First-principles data

clean tetragonal SrTiO3(001) with TiO2 as the outermost layer, etch step CHF3(g) → CHF2 (on 1 O and 1 Ti) + F (on 1 Ti) (CHF3 breaking its C-F bond), 1.21 nm² surface cell
functional: r²SCAN+rVV10
Bader charge of the reacting Ti atom in the activated complex: 2.35 e
Bader charge of the reacting O atom in the activated complex: -1.26 e
Bader charge of the reacting C atom in the activated complex: 1.63 e
Bader charge of the reacting F atom in the activated complex: -0.68 e